DFT results

Crystal & Case & Method & Remark & Transition-state energy (relative to the separated reactants) [eV] & Activation barrier (from the adsorbed state) [eV] & Shift of the transition-state energy by the inhibitor (inhibited less uninhibited surface, each at its best site) [eV] & Reaction energy (from the separated reactants to the adsorbed products) [eV] \\
\hline
amorphous SiO2 with 4.1 OH per nm² & reaction O-H* + RuO4 → O-RuO3(OH)* at a full inhibitor layer of acetic acid (bound by AcOH + OH* → C2H3O2* + H2O; 3.4 per nm²), 1.45 nm² cell & r2SCAN+rVV10 & not checked against measurements; one patch of a glass that a learned potential made; the slab has a lower form & 1.18 & 1.78 & 0.55 & 0.99 \\